Simulation summary

We ran r²SCAN on Hg2Tl (P6222) and found that its cell volume per atom is 27.7 Å³/atom.
When Ba2F6Mg (I4/mmm) is calculated with r2SCAN+rVV10, the cell volume per atom is 14.5 Å³/atom.